Calculated properties

Rb2NaRuCl6 (space group No. 164) was studied in r2SCAN+rVV10, where its mean atomic volume equals 26.8 Å^3/atom.
Within r2SCAN+U, CaAg2MnCl6 (space group No. 11) is found to have a mean atomic volume of 24.5 Å^3/atom.